Simulation summary

CF₂ adsorbate on an AlN(101̄0) slab whose top Al each carry one F and whose top N each carry one H, coverage 1.08 per nm², intact by r²SCAN+rVV10 (remark: at best metastable, as a reacted form is lower in r2SCAN+rVV10) -> shortest nonbonded distance from adsorbate C to surface H 2.45 Å, largest change in C-F bond length on adsorption -0.009 Å